Computed values

Calculations on the (100) surface of BaRh2Zn2 (I4/mmm) (9.0 Å film) with GGA-PBEsol yield a theoretical bandgap energy of 0.00 eV.
Calculations on B$_{2}$BaNa$_{2}$O$_{6}$Sr (Cm) with HSE yield a theoretical bandgap energy of 5.41 eV.
With PBEsol+SOC, we obtain for Cr$_{5}$Pd$_{2}$V (P-4m2) a theoretical bandgap energy of 0.00 eV.
With HSE06+D3, we obtain for a sheet of GaGeSe (R-3m) (2 layers) a theoretical bandgap energy of 1.24 eV.
With HSE, we obtain for AlPd$_{2}$S$_{3}$ (Cm) (remark: doubtful) a theoretical bandgap energy of 0.31 eV.
With HSE03, we obtain for RhSb$_{2}$Sr$_{6}$(10-10) surface (P-62m) (7.5-Å-thick slab) a theoretical bandgap energy of 0.00 eV.
With GGA-PBEsol, we obtain for AgPt$_{2}$(10-11) surface (P-3m1) (13.6-Å-thick slab) a theoretical bandgap energy of 0.00 eV.
With r2SCAN+SOC, we obtain for the (110) surface of GaGe2Sb (I-42d) (10.4 Å film) a theoretical bandgap energy of 0.00 eV.
With r²SCAN, we obtain for the (0001) surface of Fe3As (P63/mmc) (10.5 Å film) a theoretical bandgap energy of 0.00 eV.
Calculations on Al$_{5}$Ir$_{6}$Zr(010) surface (Cmmm) (12.5-Å-thick slab) with GGA-PBEsol yield a theoretical bandgap energy of 0.00 eV.
Calculations on BaInRh$_{2}$(10-10) surface (P6$_{3}$/mmc) (4.0-Å-thick slab) with HSE yield a theoretical bandgap energy of 0.00 eV.
Calculations on AgAl$_{2}$CuS$_{4}$(100) surface (I-42m) (8.0-Å-thick slab) with HSE yield a theoretical bandgap energy of 1.85 eV.
With mBEEF, we obtain for IrTi$_{2}$(100) surface (I4/mmm) (4.6-Å-thick slab) a theoretical bandgap energy of 0.00 eV.
Calculations on a (110)-oriented film of CdO (roughly 11 Å in thickness, outermost Cd sites occupied by Zn) with r²SCAN yield a theoretical bandgap energy of 0.79 eV.
Calculations on Nb$_{6}$Ta(100) surface (I4/mmm) (6.5-Å-thick slab) with HSE yield a theoretical bandgap energy of 0.00 eV.
Calculations on GeSiSn$_{2}$ (P2$_{1}$/m) with TASK yield a theoretical bandgap energy of 0.46 eV.
Calculations on the (100) surface of NbW8 (I4/mmm) (4.8 Å film) with HSE yield a theoretical bandgap energy of 0.00 eV.
With HISS, we obtain for Fe$_{4}$Ge$_{6}$Hf (I-42m) a theoretical bandgap energy of 0.82 eV.
Calculations on AuBaScSe$_{3}$(010) surface (P2$_{1}$/m) (8.1-Å-thick slab) with HISS yield a theoretical bandgap energy of 2.84 eV.
With r²SCAN, we obtain for the (101) surface of FeNi5 (P4/mmm) (11.9 Å film) a theoretical bandgap energy of 0.00 eV.
Calculations on HfPd$_{4}$TiZr$_{6}$ (I4mm) with r2SCAN-L yield a theoretical bandgap energy of 0.00 eV.
Calculations on Fe$_{3}$Ir (Pmmn) with HSE yield a theoretical bandgap energy of 0.00 eV.
With HSE12, we obtain for BiPd$_{3}$(100) surface (Pmma) (16.4-Å-thick slab) a theoretical bandgap energy of 0.00 eV.
Calculations on LiCa2NSe (C2/m) with DD-RSH-CAM yield a theoretical bandgap energy of 2.09 eV.